Relaxed structures from a DFT study of these cases:
- Al on Ga's site with added H near the interface of amorphous SiO2 on β-Ga2O3(-201)
- Al on Ga's site near the interface of amorphous SiO2 on β-Ga2O3(-201)

They can include metastable forms and reference structures, such as a clean host or a free molecule. Learned potentials proposed many of the starting structures, and made any amorphous part.

A periodic cell (Ga60HO156Si33, charge +1), relaxed in r2SCAN:
250
Lattice="10.5862 0 0 0.3246 10.5813 0 0 0 27.0751" pbc="T T T"
Ga 4.097 6.803 0.298
Ga 7.996 0.565 0.375
Ga 10.265 2.856 0.629
Ga 1.768 4.721 0.678
O 3.518 5.13 0.845
O 9.783 1.075 0.851
O 5.821 7.141 0.9
O 8.052 9.365 0.893
O 8.983 6.506 1.043
O 1.418 2.998 1.142
O 2.067 0.306 1.232
Ga 6.377 8.806 1.307
O 10.766 8.859 1.263
O 6.951 1.599 1.438
O 3.034 7.963 1.388
O 4.112 2.348 1.482
O 6.294 4.445 1.463
O 5.137 10.078 1.525
O 9.07 3.822 1.57
O 0.848 5.921 1.698
Ga 4.556 4.057 2.217
Ga 0.156 0.046 2.28
Ga 5.311 1.18 2.343
Ga 7.441 3.212 2.307
Ga 6.581 6.076 2.329
Ga 9.04 8.417 2.254
Ga 2.472 2.059 2.416
Ga 1.48 7.5 2.425
Ga 3.527 9.569 2.414
Ga 9.701 5.407 2.519
O 7.206 7.963 2.967
O 0.79 1.478 3.347
O 1.708 9.274 3.332
O 9.527 10.013 3.275
O 2.986 3.638 3.418
O 5.079 5.644 3.394
O 10.062 7.236 3.386
O 3.49 0.707 3.464
O 5.78 2.84 3.462
O 7.959 5.286 3.45
O 6.356 0.067 3.657
O 8.532 2.267 3.675
O 4.535 8.504 3.686
O 10.711 4.338 3.762
O 2.308 6.504 3.813
Ga 8.025 0.591 4.133
Ga 10.232 2.639 4.232
Ga 1.846 4.777 4.243
Ga 4.043 6.835 4.271
Ga 6.204 8.995 4.255
Ga 9.956 7.19 5.231
Ga 1.549 9.374 5.213
Ga 3.419 0.9 5.303
Ga 5.571 3.047 5.265
Ga 7.749 5.178 5.288
O 5.101 1.365 5.881
O 7.264 3.506 5.866
O 9.449 5.565 5.898
O 0.989 7.746 5.872
O 8.663 8.357 5.869
O 3.204 9.813 5.862
O 6.55 6.359 6.024
O 0.379 10.572 6.04
O 7.951 0.666 6.054
O 2.264 2.117 6.077
O 10.074 2.719 6.131
O 4.421 4.222 6.087
O 1.662 4.881 6.114
O 3.833 6.999 6.115
O 6.011 9.124 6.082
Ga 9.358 9.817 6.769
Ga 6.087 0.312 7.127
Ga 0.747 1.537 7.091
Ga 8.267 2.439 7.083
Ga 2.894 3.643 7.136
Ga 10.498 4.511 7.138
Ga 5.034 5.746 7.118
Ga 2.071 6.631 7.085
Ga 7.15 7.855 7.107
Ga 4.219 8.764 7.118
O 7.644 9.631 8.034
O 3.268 5.391 8.128
O 0.515 6.074 8.135
O 5.43 7.52 8.099
O 2.657 8.173 8.108
O 4.858 10.312 8.13
O 6.773 1.832 8.163
O 1.108 3.297 8.176
O 8.938 3.908 8.179
O 10.356 8.988 8.214
O 1.706 0.466 8.335
O 9.566 1.274 8.341
O 6.098 4.681 8.331
O 8.24 6.782 8.279
O 3.924 2.574 8.378
H 9.507 0.314 8.529
Ga 9.918 7.283 8.824
Ga 7.771 5.118 8.935
Ga 1.498 9.367 8.854
Ga 3.389 0.911 8.996
Ga 5.596 3.029 8.991
Ga 7.448 9.847 9.913
Ga 3.13 5.552 9.983
Ga 5.27 7.706 9.963
Ga 0.972 3.462 10.055
Ga 9.345 1.456 10.299
O 7.001 8.123 10.383
O 9.178 10.289 10.372
O 4.821 6.003 10.469
O 2.647 3.907 10.627
O 0.488 1.811 10.654
O 9.81 7.324 10.674
O 4.169 8.953 10.668
O 1.292 9.427 10.682
O 6.013 0.388 10.814
O 3.182 1.162 10.805
O 5.542 3.254 10.846
O 7.647 5.232 10.801
O 2.01 6.79 10.754
O 10.342 4.57 10.969
O 8.174 2.466 11.228
Ga 7.973 7.054 11.596
Ga 10.215 9.202 11.611
Ga 0.48 6.197 11.69
Ga 2.678 8.396 11.731
Ga 5.744 4.959 11.793
Ga 4.668 10.482 11.947
Ga 1.51 0.761 11.966
Ga 6.47 1.857 11.989
Ga 3.613 2.828 12.001
Ga 8.743 4.128 12.054
O 8.64 8.674 12.448
O 10.359 0.218 12.639
O 6.366 6.516 12.624
O 2.93 10.024 12.692
O 4.808 1.596 12.802
O 0.687 7.896 12.826
O 4.222 4.452 12.854
O 1.994 2.342 12.973
O 1.421 5.194 13.017
O 8.974 5.969 12.962
O 3.635 7.312 12.99
O 6.99 3.752 13.198
O 5.677 9.392 13.165
O 7.502 0.746 13.386
O 9.714 3.05 13.398
Ga 9.225 1.29 13.544
Ga 7.448 9.518 13.518
Ga 3.102 5.708 13.589
Ga 0.873 3.571 13.736
Ga 5.362 7.658 13.708
Si 8.411 6.62 14.428
Si 0.555 7.925 14.459
O 7.372 7.885 14.526
Si 6.978 3.941 14.844
O 0.855 9.44 14.931
O 9.767 7.293 15.047
O 1.656 6.914 15.071
O 7.804 5.309 15.195
O 0.738 4.229 15.445
O 4.814 7.263 15.394
O 9.328 0.589 15.502
O 7.651 2.602 15.517
O 5.499 4.034 15.517
O 3.136 5.201 15.637
Si 1.499 5.538 15.949
Si 0.538 10.503 16.089
O 1.192 1.19 16.29
Si 8.095 1.336 16.398
O 3.241 2.84 16.417
Si 4.171 4.152 16.41
O 6.911 0.34 16.85
Si 4.846 8.067 16.75
O 3.91 9.421 16.814
O 6.381 8.501 17.125
Si 2.145 2.063 17.312
O 0.948 5.965 17.377
O 0.436 9.64 17.427
O 8.929 1.742 17.7
O 4.453 4.625 17.935
O 4.237 7.196 17.994
Si 6.765 9.803 17.987
O 3.055 1.112 18.218
O 8.074 4.15 18.163
O 1.297 2.993 18.334
Si 3.818 10.157 18.271
O 9.125 6.439 18.682
Si 4.85 5.955 18.815
O 6.456 6.152 18.796
Si 10.747 6.305 18.752
O 5.377 10.166 18.799
Si 8.447 2.747 18.866
Si 0.971 9.263 18.925
O 8.006 9.545 19.001
Si 7.88 5.48 19.081
O 2.562 9.498 19.091
O 0.721 7.713 19.261
O 7.078 2.183 19.532
Si 0.618 3.489 19.738
O 0.533 5.103 19.75
O 10.543 10.145 19.843
O 9.712 2.864 19.854
O 4.28 5.938 20.329
Si 8.998 9.813 20.27
O 7.882 4.98 20.617
Si 6.922 1.562 21.037
O 8.077 0.453 21.118
O 1.4 3.083 21.065
O 5.463 0.905 21.251
O 9.106 8.56 21.292
O 3.299 10.3 21.716
Si 4.376 5.614 21.935
Si 7.282 4.366 21.999
O 7.307 2.748 22.057
O 5.72 4.742 22.142
Si 4.126 0.827 22.162
O 3.531 2.309 22.204
O 3.021 4.815 22.347
Si 2.329 3.354 22.358
O 0.882 8.798 22.53
Si 9.822 8.661 22.754
Si 2.158 9.789 22.818
O 4.512 6.896 22.92
O 8.257 4.93 23.145
O 1.182 0.593 23.307
O 9.276 10.012 23.486
O 9.312 7.353 23.564
O 4.573 0.495 23.679
O 1.455 3.107 23.729
O 3.063 9.198 24.016
Si 8.264 6.223 24.116
O 6.727 6.64 24.257
Si 0.913 1.728 24.401
Si 5.214 7.176 24.388
Si 4.403 9.894 24.647
O 5.516 8.753 24.691
O 9.92 1.599 24.758
Si 8.997 0.232 24.888
O 8.728 5.782 25.584
O 4.269 6.644 25.574
O 7.675 0.702 25.662
O 1.654 1.426 25.83
O 9.928 9.673 25.897
O 4.075 10.486 26.121
O 0.251 7.199 26.307
O 1.807 9.361 26.332
Si 2.252 0.162 26.669
O 10.714 4.596 26.7
Si 9.796 6.011 26.747
Si 0.376 8.755 26.683

A periodic cell (Ga60HO156Si33, charge -1), relaxed in r2SCAN:
250
Lattice="10.5862 0 0 0.3246 10.5813 0 0 0 27.0751" pbc="T T T"
Ga 4.086 6.871 0.305
Ga 7.979 0.632 0.371
Ga 10.258 2.92 0.651
Ga 1.755 4.79 0.69
O 9.777 1.133 0.816
O 3.509 5.192 0.825
O 5.815 7.208 0.885
O 8.031 9.432 0.881
O 8.947 6.566 1.032
O 1.427 3.05 1.104
O 2.065 0.354 1.205
O 10.742 8.923 1.245
O 3.01 8.044 1.345
Ga 6.359 8.874 1.328
O 6.922 1.686 1.387
O 6.286 4.508 1.447
O 4.108 2.409 1.469
O 9.051 3.905 1.539
O 5.118 10.151 1.497
O 0.807 6.031 1.631
Ga 4.556 4.116 2.22
Ga 0.135 0.109 2.281
Ga 5.308 1.243 2.34
Ga 7.435 3.272 2.302
Ga 6.581 6.134 2.322
Ga 9.017 8.506 2.269
Ga 2.473 2.123 2.412
Ga 1.462 7.58 2.409
Ga 3.514 9.644 2.407
Ga 9.674 5.499 2.528
O 7.196 8.02 2.958
O 0.786 1.555 3.292
O 1.694 9.347 3.303
O 9.507 10.094 3.26
O 2.976 3.71 3.386
O 7.946 5.333 3.446
O 5.071 5.707 3.368
O 10.037 7.324 3.386
O 3.485 0.771 3.462
O 5.78 2.897 3.451
O 6.366 0.11 3.594
O 8.544 2.303 3.608
O 4.537 8.547 3.618
O 0.147 4.404 3.669
O 2.32 6.551 3.732
Ga 8.009 0.656 4.188
Ga 10.23 2.719 4.187
Ga 1.842 4.847 4.231
Ga 6.181 9.066 4.245
Ga 4.034 6.896 4.251
Ga 1.548 9.446 5.208
Ga 3.426 0.939 5.329
Ga 5.611 3.077 5.273
Ga 7.787 5.23 5.312
Ga 9.936 7.345 5.262
O 7.298 3.549 5.847
O 9.492 5.674 5.832
O 1.041 7.782 5.799
O 3.223 9.827 5.801
O 5.118 1.402 5.865
O 0.077 0.081 5.996
O 7.87 0.769 6.037
O 10.133 2.863 6.032
O 6.588 6.409 6.041
O 8.703 8.518 5.974
O 5.976 9.141 6.044
O 2.275 2.146 6.101
O 4.444 4.253 6.071
O 1.694 4.941 6.076
O 3.838 7.026 6.079
Ga 9.487 9.958 6.942
Ga 0.702 1.623 7.121
Ga 8.319 2.49 7.111
Ga 2.907 3.687 7.126
Ga 10.514 4.565 7.087
Ga 5.038 5.787 7.099
Ga 2.079 6.685 7.079
Ga 7.152 7.933 7.128
Ga 4.237 8.809 7.106
Ga 6.092 0.362 7.163
O 8.892 4.135 8.038
O 4.734 10.421 8.033
O 3.283 5.421 8.113
O 0.562 6.054 8.12
O 5.391 7.489 8.093
O 2.723 8.191 8.104
O 9.706 1.782 8.237
O 6.796 1.877 8.2
O 1.191 3.385 8.156
O 10.561 8.796 8.185
O 7.157 9.524 8.193
H 8.993 10.566 8.21
O 6.07 4.724 8.344
O 8.236 6.883 8.332
O 1.654 0.5 8.363
O 3.927 2.635 8.402
Ga 9.963 7.234 8.845
Ga 7.737 5.213 8.908
Ga 1.552 9.366 8.875
Ga 3.336 0.977 8.979
Ga 5.61 3.058 8.99
Ga 9.379 1.312 9.938
Ga 5.268 7.659 9.944
Ga 0.958 3.386 10.02
Ga 3.132 5.502 9.963
Ga 7.41 9.784 9.977
O 9.149 10.227 10.44
O 4.811 5.964 10.505
O 6.965 8.063 10.504
O 2.625 3.871 10.644
O 0.43 1.76 10.681
O 9.823 7.276 10.703
O 4.189 8.915 10.679
O 1.327 9.407 10.713
O 3.163 1.143 10.808
O 7.655 5.18 10.796
O 2.036 6.751 10.763
O 5.989 0.35 10.876
O 5.61 3.222 10.853
O 10.361 4.546 10.923
O 8.319 2.263 11.291
Ga 7.988 7.004 11.633
Ga 10.233 9.147 11.622
Ga 0.504 6.151 11.679
Ga 2.704 8.359 11.737
Ga 5.738 4.909 11.811
Ga 1.5 0.687 11.939
Ga 6.427 1.831 12.015
Ga 3.554 2.78 12.021
Ga 8.783 4.104 11.976
Ga 4.68 10.441 11.96
O 8.675 8.613 12.504
O 10.393 0.129 12.687
O 6.383 6.422 12.691
O 2.956 9.985 12.706
O 4.763 1.574 12.824
O 0.708 7.83 12.836
Ga 9.134 1.383 12.912
O 4.206 4.397 12.865
O 1.959 2.282 12.985
O 1.41 5.14 13.027
O 8.975 5.913 12.964
O 3.653 7.274 13.006
O 6.976 3.653 13.189
O 5.703 9.357 13.209
O 7.496 0.725 13.386
O 9.69 3.079 13.365
Ga 7.486 9.492 13.545
Ga 3.092 5.669 13.565
Ga 0.847 3.513 13.743
Ga 5.388 7.615 13.719
Si 8.407 6.55 14.429
Si 0.557 7.853 14.462
O 7.387 7.831 14.556
Si 6.985 3.846 14.835
O 0.87 9.349 14.956
O 1.672 6.842 15.069
O 9.781 7.19 15.057
O 7.792 5.231 15.185
O 4.813 7.228 15.405
O 7.659 2.537 15.541
O 5.498 3.942 15.521
O 0.744 4.166 15.464
O 9.238 0.346 15.641
O 3.143 5.132 15.668
Si 1.509 5.476 15.952
Si 0.476 10.411 16.094
O 1.122 1.127 16.292
Si 8.087 1.24 16.389
O 3.228 2.757 16.439
Si 4.171 4.065 16.409
Si 4.828 8.025 16.76
O 3.884 9.37 16.847
O 6.823 0.346 16.889
O 6.351 8.472 17.164
Si 2.087 1.992 17.293
O 0.952 5.929 17.38
O 0.515 9.531 17.442
O 8.877 1.686 17.723
O 4.468 4.547 17.94
O 4.217 7.127 17.987
Si 6.724 9.793 18.002
O 2.962 1.038 18.24
O 8.082 4.132 18.164
O 1.258 2.949 18.316
Si 3.785 10.102 18.302
Si 10.741 6.265 18.746
O 9.119 6.425 18.674
Si 4.848 5.893 18.795
O 6.451 6.117 18.787
O 5.34 10.141 18.835
Si 8.416 2.715 18.856
Si 0.989 9.19 18.946
O 7.977 9.535 19.011
Si 7.88 5.46 19.074
O 2.579 9.407 19.162
O 0.723 7.647 19.313
O 7.035 2.21 19.553
Si 0.584 3.44 19.717
O 0.495 5.052 19.741
O 10.548 10.097 19.834
O 9.679 2.822 19.858
O 4.289 5.891 20.316
Si 8.994 9.807 20.252
O 7.879 4.979 20.621
Si 6.932 1.564 21.047
O 1.38 3.054 21.046
O 8.108 0.475 21.087
O 5.491 0.875 21.291
O 9.075 8.57 21.298
O 3.302 10.297 21.707
Si 4.378 5.595 21.923
Si 7.289 4.364 22.006
O 3.539 2.317 22.132
O 7.32 2.744 22.076
Si 4.122 0.83 22.153
O 5.721 4.724 22.153
Si 2.324 3.345 22.319
O 3.012 4.807 22.323
O 0.862 8.812 22.521
Si 9.799 8.683 22.754
Si 2.147 9.793 22.802
O 4.504 6.883 22.899
O 8.258 4.942 23.15
O 1.182 0.606 23.277
O 9.257 10.04 23.474
O 9.295 7.373 23.563
O 4.51 0.543 23.694
O 1.467 3.109 23.698
O 3.047 9.192 23.997
Si 8.257 6.236 24.125
O 6.715 6.644 24.242
Si 0.922 1.736 24.382
Si 5.207 7.196 24.365
O 5.522 8.784 24.595
Si 4.383 9.899 24.629
O 9.93 1.617 24.728
Si 8.981 0.27 24.878
O 7.667 0.764 25.642
O 8.715 5.808 25.592
O 4.264 6.714 25.566
O 1.69 1.445 25.789
O 9.891 9.707 25.881
O 4.067 10.453 26.113
O 10.798 7.254 26.278
O 1.767 9.409 26.294
Si 2.248 0.18 26.659
O 10.711 4.649 26.686
Si 0.344 8.802 26.676
Si 9.785 6.055 26.763

A periodic cell (Ga60HO156Si33, charge -1), relaxed in r2SCAN:
250
Lattice="10.5862 0 0 0.3246 10.5813 0 0 0 27.0751" pbc="T T T"
Ga 4.108 6.856 0.305
Ga 8 0.604 0.376
Ga 10.273 2.892 0.657
Ga 1.773 4.767 0.686
O 9.796 1.105 0.817
O 3.528 5.173 0.808
O 5.841 7.191 0.877
O 8.058 9.401 0.878
O 8.98 6.547 1.041
O 1.445 3.025 1.091
O 2.078 0.328 1.208
O 10.771 8.888 1.246
Ga 6.385 8.854 1.333
O 6.943 1.656 1.395
O 6.308 4.481 1.438
O 3.04 8.016 1.368
O 4.125 2.386 1.461
O 5.138 10.124 1.507
O 9.07 3.876 1.553
O 0.841 5.99 1.669
Ga 4.573 4.095 2.205
Ga 0.167 0.076 2.272
Ga 5.322 1.222 2.344
Ga 7.449 3.244 2.31
Ga 6.598 6.111 2.305
Ga 9.048 8.456 2.257
Ga 2.487 2.1 2.401
Ga 1.494 7.549 2.431
Ga 3.541 9.615 2.429
Ga 9.701 5.466 2.538
O 7.222 7.997 2.958
O 9.54 10.048 3.243
O 0.797 1.53 3.286
O 5.087 5.692 3.349
O 1.716 9.319 3.314
O 3.502 0.753 3.45
O 5.79 2.881 3.445
O 2.983 3.697 3.365
O 7.96 5.316 3.433
O 10.056 7.285 3.406
O 6.388 0.089 3.602
O 8.559 2.264 3.622
O 4.569 8.525 3.649
O 0.149 4.367 3.702
O 2.346 6.534 3.768
Ga 8.051 0.598 4.162
Ga 10.246 2.675 4.213
Ga 1.852 4.825 4.224
Ga 4.07 6.865 4.276
Ga 6.219 9.041 4.256
Ga 1.544 9.433 5.221
Ga 3.408 0.948 5.313
Ga 5.59 3.094 5.266
Ga 7.77 5.231 5.284
Ga 9.943 7.322 5.285
O 5.101 1.411 5.848
O 7.293 3.551 5.817
O 1.041 7.772 5.827
O 3.228 9.832 5.796
O 9.469 5.644 5.861
O 0.071 0.047 6.013
O 7.915 0.688 6.021
O 2.206 2.168 5.984
O 4.42 4.314 5.988
O 6.577 6.404 6.026
O 8.74 8.503 6.002
O 10.083 2.814 6.066
O 1.66 4.939 6.077
O 3.857 7.048 6.102
O 6.052 9.149 6.063
Ga 8.315 2.465 7.043
Ga 2.86 3.712 7.025
Ga 9.404 10.046 7.042
Ga 6.103 0.358 7.122
Ga 0.73 1.569 7.108
Ga 10.479 4.558 7.12
Ga 5.051 5.763 7.129
Ga 2.076 6.699 7.092
Ga 7.201 7.916 7.111
Ga 4.23 8.792 7.093
O 4.842 10.319 8.027
O 9.526 1.215 8.075
O 6.829 1.886 8.079
O 1.055 3.333 8.14
O 3.26 5.466 8.096
O 0.525 6.101 8.112
O 5.452 7.53 8.09
O 2.678 8.227 8.101
O 7.621 9.673 8.099
O 8.928 3.959 8.154
O 10.437 8.963 8.245
O 1.785 0.538 8.338
O 3.8 2.732 8.251
O 6.043 4.632 8.342
O 8.241 6.791 8.286
Ga 9.927 7.294 8.823
Ga 7.714 5.119 8.901
Ga 1.543 9.455 8.856
Ga 3.525 1.026 9.017
Ga 5.517 2.903 9.012
H 5.09 1.387 9.602
Ga 9.339 1.358 9.913
Ga 3.129 5.527 9.948
Ga 5.264 7.69 9.947
Ga 0.959 3.421 10.017
Ga 7.45 9.807 9.979
O 6.999 8.068 10.387
O 9.183 10.251 10.385
O 4.806 5.994 10.477
O 0.388 1.792 10.596
O 2.626 3.894 10.619
O 9.825 7.321 10.68
O 4.207 8.946 10.702
O 1.328 9.432 10.695
O 7.671 5.212 10.783
O 2.04 6.775 10.765
O 3.076 1.164 10.855
O 5.631 3.286 10.902
O 10.364 4.581 10.922
O 6.115 0.224 11.104
O 8.31 2.289 11.273
Ga 7.98 7.034 11.601
Ga 10.227 9.178 11.6
Ga 0.499 6.186 11.67
Ga 2.705 8.379 11.737
Ga 5.712 4.945 11.808
Ga 1.489 0.701 11.914
Ga 6.412 1.879 12.05
Ga 3.529 2.797 12.023
Ga 8.775 4.14 11.969
Ga 4.661 10.455 12.027
O 8.633 8.666 12.446
O 6.365 6.477 12.639
O 10.381 0.165 12.655
O 2.926 9.988 12.726
O 4.741 1.598 12.833
O 0.687 7.862 12.827
Ga 9.126 1.416 12.911
O 4.181 4.423 12.867
O 1.917 2.314 12.97
O 1.395 5.176 13.025
O 8.964 5.956 12.95
O 3.655 7.297 13.017
O 6.982 3.673 13.209
O 5.651 9.393 13.309
O 7.503 0.782 13.447
O 9.675 3.115 13.352
Ga 7.452 9.549 13.498
Ga 3.077 5.697 13.57
Ga 0.829 3.551 13.742
Ga 5.393 7.628 13.745
Si 8.405 6.584 14.42
Si 0.553 7.884 14.456
O 7.384 7.859 14.522
Si 6.992 3.874 14.851
O 0.871 9.38 14.946
O 1.664 6.869 15.066
O 9.775 7.228 15.051
O 7.792 5.268 15.182
O 4.828 7.206 15.427
O 5.498 3.973 15.525
O 0.726 4.197 15.463
O 9.25 0.377 15.645
O 7.666 2.577 15.576
O 3.131 5.153 15.674
Si 1.499 5.503 15.952
Si 0.483 10.433 16.095
O 1.133 1.144 16.302
Si 8.095 1.261 16.393
O 3.23 2.779 16.438
Si 4.168 4.091 16.41
Si 4.843 8.028 16.768
O 3.899 9.375 16.843
O 6.833 0.359 16.89
O 6.367 8.479 17.164
Si 2.1 2.006 17.298
O 0.947 5.953 17.382
O 0.523 9.541 17.437
O 8.885 1.692 17.735
O 4.464 4.565 17.942
O 4.228 7.148 18.008
Si 6.738 9.803 17.999
O 2.984 1.05 18.234
O 8.088 4.142 18.174
O 1.273 2.958 18.33
Si 3.799 10.112 18.295
O 9.121 6.437 18.689
Si 4.852 5.903 18.805
O 6.455 6.122 18.801
Si 10.744 6.281 18.753
O 5.353 10.148 18.833
Si 8.424 2.724 18.863
Si 0.999 9.203 18.942
O 7.989 9.544 19.011
Si 7.885 5.467 19.085
O 2.588 9.422 19.155
O 0.729 7.662 19.317
O 7.044 2.216 19.563
Si 0.591 3.453 19.724
O 0.504 5.065 19.743
O 10.56 10.109 19.832
O 9.686 2.835 19.864
O 4.292 5.889 20.325
Si 9.008 9.812 20.251
O 7.885 4.983 20.632
O 8.122 0.476 21.094
Si 6.944 1.563 21.053
O 1.375 3.071 21.061
O 5.506 0.867 21.299
O 9.092 8.57 21.293
O 3.319 10.288 21.706
Si 4.387 5.592 21.93
Si 7.297 4.36 22.012
O 3.545 2.314 22.11
O 7.328 2.741 22.086
Si 4.132 0.829 22.151
O 5.73 4.722 22.163
Si 2.334 3.343 22.326
O 3.024 4.804 22.341
O 0.881 8.799 22.517
Si 9.818 8.673 22.748
Si 2.162 9.786 22.798
O 4.516 6.884 22.901
O 8.268 4.934 23.157
O 1.188 0.598 23.265
O 9.279 10.027 23.476
O 9.316 7.362 23.558
O 4.506 0.559 23.699
O 1.491 3.094 23.712
O 3.059 9.195 24
Si 8.271 6.233 24.123
O 6.732 6.649 24.241
Si 0.94 1.717 24.384
Si 5.224 7.203 24.36
O 5.542 8.791 24.574
Si 4.398 9.901 24.627
O 9.949 1.602 24.737
Si 9.007 0.249 24.882
O 7.69 0.733 25.648
O 8.725 5.806 25.594
O 4.285 6.726 25.566
O 1.708 1.408 25.786
O 9.932 9.685 25.877
O 4.095 10.436 26.121
O 0.241 7.224 26.283
O 1.806 9.369 26.306
Si 2.272 0.152 26.663
O 10.72 4.633 26.695
Si 0.376 8.773 26.677
Si 9.8 6.036 26.76
